NbB2 in P6/mmm, O migration by the interstitial mechanism, at the highest saddle for diffusion within the (001) plane, O next to 1 B / DFT (r2SCAN) (remark: the real crystal is probably full of vacancies, unlike this ideal one) / ħω of O (softer of two modes perpendicular to the path, fixed host): 80 meV / energy ħω of the higher of the two O modes transverse to the diffusion path (frozen lattice): 99 meV